Computed values

alpha-Al2O3, Hg_Al, lowest-energy structure taken separately for each charge / r2SCAN (remark: not checked against measurements) / defect relaxation volume in charge state +1 at EF = E_VBM 12.3 Å3 / relaxation volume in charge state +1 with the Fermi level at the conduction band minimum 20.3 Å3